r2SCAN meta-GGA gives an Ag8Ba16LaO32Sc7(110) slab in I4/mmm, #139 a specific surface energy of 0.81 J/m².

r2SCAN meta-GGA predicts that OsSi3Tb3 in C2/m, #12 has a mass per unit volume of 8.73 g/cm³, an E_compound − E_competing phases of 0 meV/atom and a N(EF) of 0.42 per eV per atom.

HSE06+D3 predicts that SbScTe3 in R3m, #160 has a volume per atom of 28.9 Å3/atom.

r2SCAN+rVV10 predicts that AsNb3Te3 in P63/m, #176 (face: (1 0 0)) has a surface energy γ of the (100) face with its energetically favored termination of 0.53 J/m² and a Φ_(100) (most stable termination) of 5.07 eV.